Calculated properties

Q: What does hybrid DFT (HSE06) give for Hg4Tl8TeSeO2 (space group No. 12) (remark: doubtful: it includes the strain energy of another functional's geometry)?
A: The Hg2Tl4SeO–Hg2Tl4TeO mixing energy (P2/m endmembers as reference) is 5.875 meV per atom.